DFT results

HfTaC2 (P4/mmm, No. 123); WC; volume: 11.6 Å³ per atom
ordered Hg0.5Zn0.5O (Cmmm, No. 65), +3.6% uniaxial strain along [100]; r²SCAN; volume: 15.4 Å³ per atom